Calculated properties

HSE06 gives monoclinic C8H6N3NaO2 (space group C2/c, No. 15) a calculated band gap energy E_g of the free-standing monolayer of 4.18 eV. HSE06 predicts that hexagonal nickel dioxide (space group P63mc, No. 186) has a calculated band gap energy E_g of the free-standing monolayer of 3.24 eV. r2SCAN+rVV10 gives triclinic yttrium thiophosphate (space group P-1, No. 2) a calculated band gap energy E_g of the free-standing monolayer of 2.62 eV and a calculated monolayer direct band gap of 2.78 eV. HSE06 predicts that Ga2Te3 (space group P21/c) has a calculated band gap energy E_g of the free-standing monolayer of 1.73 eV. HSE06 gives orthorhombic YGaTe3 (space group Ama2, No. 40) a calculated band gap energy E_g of the free-standing monolayer of 1.22 eV. HSE06 gives ThTeSeI2 (space group C2/m) a calculated band gap energy E_g of the free-standing monolayer of 2.39 eV. HSE06 predicts that rhombohedral MgGa2Te4 (space group R-3m, No. 166) has a calculated band gap energy E_g of the free-standing monolayer of 0.87 eV. HSE06 predicts that trigonal Li2Mg(SeO3)2 (space group P-3, No. 147) has a calculated band gap energy E_g of the free-standing monolayer of 6.02 eV. HSE06 gives orthorhombic CuP2Se (space group Pbca, No. 61) a calculated band gap energy E_g of the free-standing monolayer of 1.93 eV. HSE06 gives rhombohedral Mg2SeBr2 (space group R-3m, No. 166) a calculated band gap energy E_g of the free-standing monolayer of 4.08 eV. r2SCAN+rVV10 predicts that SrSnBi (space group Cmcm) has a calculated band gap energy E_g of the free-standing monolayer of 0.00 eV. HSE06 predicts that orthorhombic aluminium oxychloride (space group Pmmn, No. 59) has a calculated band gap energy E_g of the free-standing monolayer of 7.49 eV. r2SCAN+rVV10 predicts that monoclinic Nb2PdS6 (space group C2/m, No. 12) has a calculated band gap energy E_g of the free-standing monolayer of 0.00 eV. HSE06 gives hexagonal tungsten diselenide (space group P63/mmc, No. 194) a calculated band gap energy E_g of the free-standing monolayer of 2.03 eV. HSE06 predicts that tetragonal SrEuH2I2 (space group P4mm, No. 99) has a calculated band gap energy E_g of the free-standing monolayer of 3.04 eV. HSE06 gives monoclinic Sr2EuI6 (space group C2/m, No. 12) a calculated band gap energy E_g of the free-standing monolayer of 3.51 eV. r2SCAN+rVV10 gives monoclinic Pd2CrTe6 (space group C2/m, No. 12) a calculated band gap energy E_g of the free-standing monolayer of 0.00 eV. HSE06 gives rhombohedral ZrSnO3 (space group R-3, No. 148) a calculated band gap energy E_g of the free-standing monolayer of 4.16 eV. HSE06 predicts that rhombohedral BiSbTe2S (space group R3m, No. 160) has a calculated band gap energy E_g of the free-standing monolayer of 1.26 eV. HSE06 gives monoclinic Ge2SiAs3 (space group C2/m, No. 12) a calculated band gap energy E_g of the free-standing monolayer of 2.23 eV. HSE06 predicts that orthorhombic SrSn2O3 (space group Pcca, No. 54) has a calculated band gap energy E_g of the free-standing monolayer of 3.41 eV. HSE06 gives YSbI6 (space group C2) a calculated band gap energy E_g of the free-standing monolayer of 3.44 eV. r2SCAN+rVV10 predicts that orthorhombic NbMoS4 (space group Cmm2, No. 35) has a calculated band gap energy E_g of the free-standing monolayer of 0.23 eV and a calculated monolayer direct band gap of 0.36 eV. HSE06 gives monoclinic C3H5CuN4S (space group P21/c, No. 14) a calculated band gap energy E_g of the free-standing monolayer of 3.81 eV.